Crystal, Space group, Case, Method, Remark, net magnetic moment μ [μB/atom]
MnPt2Al, P4/mmm, -, GGA-PBEsol, not the ground state, 1.1
Rb2MgCrH6, P-3m1, -, LAK, -, 0.2
Hf2CrB6, P6/mmm, "(10-10) slab, 13.8 Å thick layer", HSE, -, 0.2
MnCuGa, P-62m, -, vdW-DF-cx, -, 1.1